DFT results

PET-OMat-S (machine-learned potential) predicts that Sn3ZrHf2N8 [C2/m, No. 12] has a formation energy of -0.73 eV per atom. PBE+D3(BJ) gives MoSTe [P63mc, No. 186] a formation energy of -0.60 eV per atom.